{"formula": "a-InGaZnO4 (cooling rate 270 K/ps)", "case": "O atom (bonded to 1 In and 2 Ga; 3.28 Å from the defect) at an O vacancy (charge 0; the missing O was bonded to 2 In, 1 Ga and 1 Zn; nearest metals Ga at 1.6 Å, In at 1.9 Å, Zn at 2.0 Å, In at 2.3 Å and In at 3.6 Å)", "xc": "LAK on r²SCAN geometries", "remark": "such values missed their lab check; a learned potential made the glass", "nuclear quadrupole coupling constant C_Q of ¹⁷O [MHz]": 4.07}